DFT results

Cu2MgBr4 in I-42m by r2SCAN+rVV10 shifted to the HSE06 gap → optical absorption edge at 1 μm⁻¹ (direct transitions only) 3.23 eV, theoretical absorption onset relative to the band gap 0.05 eV, optical absorption edge at 10 μm⁻¹ (direct transitions only) 5.00 eV, direct-transition absorption coefficient α(589 nm) 0.00 per μm, maximum theoretical PV efficiency for a 0.5-micrometer-thick absorber (direct absorption only) 2.5 %
K2ReH9 in P-62m by r2SCAN shifted to the HSE06 gap → optical absorption edge at 1 μm⁻¹ (direct transitions only) 6.54 eV, theoretical absorption onset relative to the band gap 0.09 eV, optical absorption edge at 10 μm⁻¹ (direct transitions only) 6.66 eV, direct-transition absorption coefficient α(589 nm) 0.00 per μm, maximum theoretical PV efficiency for a 0.5-micrometer-thick absorber (direct absorption only) 0.0 %
orthorhombic CsCaI3 by r2SCAN+rVV10 shifted to the HSE06 gap → optical absorption edge at 1 μm⁻¹ (direct transitions only) 5.24 eV, theoretical absorption onset relative to the band gap 0.12 eV, optical absorption edge at 10 μm⁻¹ (direct transitions only) 5.44 eV, direct-transition absorption coefficient α(589 nm) 0.00 per μm, maximum theoretical PV efficiency for a 0.5-micrometer-thick absorber (direct absorption only) 0.0 %
BaCdBe2Cl8 in R-3 by r2SCAN shifted to the HSE06 gap → optical absorption edge at 1 μm⁻¹ (direct transitions only) 5.71 eV, theoretical absorption onset relative to the band gap 0.10 eV, optical absorption edge at 10 μm⁻¹ (direct transitions only) 5.88 eV, direct-transition absorption coefficient α(589 nm) 0.00 per μm, maximum theoretical PV efficiency for a 0.5-micrometer-thick absorber (direct absorption only) 0.0 %
CsRb3K4Br8 in R-3m by r2SCAN+rVV10 shifted to the HSE06 gap → optical absorption edge at 1 μm⁻¹ (direct transitions only) 5.57 eV, theoretical absorption onset relative to the band gap 0.02 eV, optical absorption edge at 10 μm⁻¹ (direct transitions only) 6.36 eV, direct-transition absorption coefficient α(589 nm) 0.00 per μm, maximum theoretical PV efficiency for a 0.5-micrometer-thick absorber (direct absorption only) 0.0 %
FrAs4O6At in P6/mmm by r2SCAN+rVV10 shifted to the HSE06 gap → optical absorption edge at 1 μm⁻¹ (direct transitions only) 3.74 eV, theoretical absorption onset relative to the band gap 0.54 eV, optical absorption edge at 10 μm⁻¹ (direct transitions only) 3.82 eV, direct-transition absorption coefficient α(589 nm) 0.00 per μm, maximum theoretical PV efficiency for a 0.5-micrometer-thick absorber (direct absorption only) 0.3 %
YGaS3 in Ama2 by r2SCAN+rVV10 shifted to the HSE06 gap → optical absorption edge at 1 μm⁻¹ (direct transitions only) 3.07 eV, theoretical absorption onset relative to the band gap 0.23 eV, optical absorption edge at 10 μm⁻¹ (direct transitions only) 3.95 eV, direct-transition absorption coefficient α(589 nm) 0.00 per μm, maximum theoretical PV efficiency for a 0.5-micrometer-thick absorber (direct absorption only) 4.0 %
Na2CeCuF8 in P-1 by r2SCAN shifted to the HSE06 gap → optical absorption edge at 1 μm⁻¹ (direct transitions only) 3.31 eV, theoretical absorption onset relative to the band gap 0.26 eV, optical absorption edge at 10 μm⁻¹ (direct transitions only) 3.43 eV, direct-transition absorption coefficient α(589 nm) 0.00 per μm, maximum theoretical PV efficiency for a 0.5-micrometer-thick absorber (direct absorption only) 2.3 %
SrCa2V2O8 in R-3 by r2SCAN shifted to the HSE06 gap → optical absorption edge at 1 μm⁻¹ (direct transitions only) 5.39 eV, theoretical absorption onset relative to the band gap 0.07 eV, optical absorption edge at 10 μm⁻¹ (direct transitions only) 5.45 eV, direct-transition absorption coefficient α(589 nm) 0.00 per μm, maximum theoretical PV efficiency for a 0.5-micrometer-thick absorber (direct absorption only) 0.0 %
C6H13Cl2CoN5O4 in P-1 by r2SCAN+rVV10 shifted to the HSE06 gap → optical absorption edge at 1 μm⁻¹ (direct transitions only) 3.04 eV, theoretical absorption onset relative to the band gap 0.00 eV, optical absorption edge at 10 μm⁻¹ (direct transitions only) 5.02 eV, direct-transition absorption coefficient α(589 nm) 0.00 per μm, maximum theoretical PV efficiency for a 0.5-micrometer-thick absorber (direct absorption only) 3.1 %
Ag2MgP2S6 in C2/c by r2SCAN+rVV10 shifted to the HSE06 gap → optical absorption edge at 1 μm⁻¹ (direct transitions only) 3.91 eV, theoretical absorption onset relative to the band gap 0.35 eV, optical absorption edge at 10 μm⁻¹ (direct transitions only) 4.12 eV, direct-transition absorption coefficient α(589 nm) 0.00 per μm, maximum theoretical PV efficiency for a 0.5-micrometer-thick absorber (direct absorption only) 0.2 %
Pb8O5(PO4)2 in C2/m by r2SCAN+rVV10 shifted to the HSE06 gap → optical absorption edge at 1 μm⁻¹ (direct transitions only) 3.41 eV, theoretical absorption onset relative to the band gap 0.39 eV, optical absorption edge at 10 μm⁻¹ (direct transitions only) 4.10 eV, direct-transition absorption coefficient α(589 nm) 0.00 per μm, maximum theoretical PV efficiency for a 0.5-micrometer-thick absorber (direct absorption only) 1.5 %